## Zr4AgC2Bi (space group P-6m2, hexagonal)
r2SCAN results
optical reflectance for 589 nm light: 50.26 %
optical constant n at 589 nm: 2.458
589 nm extinction coefficient: 2.794
optical constant n at 193 nm: 1.955
193 nm extinction coefficient: 2.031

## Mn6BSi2 (space group P-62m), no spin
PBEsol results
remark: doubtful: two programs disagree under PBEsol
optical reflectance for 589 nm light: 58.63 %
589 nm extinction coefficient: 3.578

## CuAlW2O8 (space group P-3m1, trigonal)
HSE06 results
optical reflectance for 589 nm light: 10.10 %
optical constant n at 589 nm: 1.932
589 nm extinction coefficient: 0.000
optical constant n at 193 nm: 2.795
193 nm extinction coefficient: 0.354

## CoNiB2 (space group Amm2)
PBEsol results
optical reflectance for 589 nm light: 55.30 %
optical constant n at 589 nm: 3.450
589 nm extinction coefficient: 3.327
optical constant n at 193 nm: 2.035
193 nm extinction coefficient: 1.772

## Au3Al (space group Immm)
r2SCAN results
optical reflectance for 589 nm light: 67.10 %
optical constant n at 589 nm: 2.077
589 nm extinction coefficient: 3.972
193 nm extinction coefficient: 1.594

## SrO4 (strontium superoxide) (space group C2/c, monoclinic), shear strain of +1.2% between the [100] and [010] directions
PBEsol results
optical reflectance for 589 nm light: 81.14 %
optical constant n at 589 nm: 0.061
589 nm extinction coefficient: 0.408
optical constant n at 193 nm: 1.692
193 nm extinction coefficient: 0.361

## Ti2Si2WC5 (space group P3m1, trigonal)
PBEsol results
optical reflectance for 589 nm light: 37.04 %
optical constant n at 589 nm: 3.596
589 nm extinction coefficient: 1.312
optical constant n at 193 nm: 2.136
193 nm extinction coefficient: 2.012

## ordered Mg0.2Cd0.4Zn0.4O (space group I-4m2, tetragonal), (001)-plane biaxial strain: +1.6%, cell clamped out of plane
HSE06 results
optical reflectance for 589 nm light: 16.61 %
optical constant n at 589 nm: 2.352
589 nm extinction coefficient: 0.218
optical constant n at 193 nm: 1.889
193 nm extinction coefficient: 0.447

## TiP-type HfAs, (0001)-plane biaxial strain: +3%, cell clamped out of plane
PBEsol results
optical reflectance for 589 nm light: 46.88 %
optical constant n at 589 nm: 2.696
589 nm extinction coefficient: 2.577
optical constant n at 193 nm: 1.757
193 nm extinction coefficient: 2.460

## AlSb2GaN4 (space group I-4)
r2SCAN results
optical reflectance for 589 nm light: 33.53 %
optical constant n at 589 nm: 1.881
589 nm extinction coefficient: 1.737
optical constant n at 193 nm: 1.599
193 nm extinction coefficient: 1.937

## HgSnSe (space group P4/nmm, tetragonal)
r2SCAN results
optical reflectance for 589 nm light: 56.35 %
optical constant n at 193 nm: 0.775
193 nm extinction coefficient: 1.569

## ordered Zr0.5Ti0.5PtPd2 (space group P4/mmm, tetragonal)
PBEsol results
optical reflectance for 589 nm light: 62.14 %
optical constant n at 589 nm: 5.012
589 nm extinction coefficient: 4.100
optical constant n at 193 nm: 1.015
193 nm extinction coefficient: 1.927